First-principles data

Crystal & Theory & Remark & Result \\
\hline
Hg0.3125Zn0.3125Cd0.375S0.1875Se0.8125/Cd0.0625Mg0.9375S0.75Te0.25 heterostructure on a (001) InP substrate & HSE06 + spin-orbit coupling & - & conduction band offset of Cd0.0625Mg0.9375S0.75Te0.25 with respect to Hg0.3125Zn0.3125Cd0.375S0.1875Se0.8125 1.527 eV; valence band offset of Hg0.3125Zn0.3125Cd0.375S0.1875Se0.8125 with respect to Cd0.0625Mg0.9375S0.75Te0.25 0.353 eV; theoretical Eg(Hg0.3125Zn0.3125Cd0.375S0.1875Se0.8125) 1.094 eV; theoretical Eg(Cd0.0625Mg0.9375S0.75Te0.25) 2.974 eV \\
MgIr2–GaP (110) interface & r2SCAN & - & specific interface energy γi 0.59 J/m² \\
ScSn2–3C-SiC (110) interface & r2SCAN & - & specific interface energy γi 1.95 J/m² \\
Pd (111) deposited on MoSi2 (110) & r2SCAN+rVV10 & this method failed its lab check & interfacial work of separation 4.53 J/m²; work of adhesion (capped at twice the metal surface energy) 3.78 J/m²; equilibrium wetting angle θeq 0 ° \\